Formula; Space group; System; Method; Mean atomic volume [Å³/atom]
AuAgSn₈; No. 21; +1.5% isotropic strain within the (001) plane; SevenNet-l3i5 (machine-learned potential); 26.8